First-principles data

r2SCAN meta-GGA gives Ta substituting for Cu in amorphous Cu₅₀Ta₅₀ (average over sites) (remark: not checked against measurements; a learned potential made the glass; only 1 site gave a value; sites were chosen for an easy hop of the host's atom) a defect-pair binding energy with a neighbouring V_Cu (positive: attractive, negative: repulsive) of -0.17 eV.

r2SCAN meta-GGA predicts that Pd substituting for Cu in amorphous Cu₅₀Zr₅₀ (average over sites) (remark: not checked against measurements; a learned potential made the glass; sites were chosen for an easy hop of the host's atom) has a defect-pair binding energy with a neighbouring V_Cu (positive: attractive, negative: repulsive) of 0.14 eV.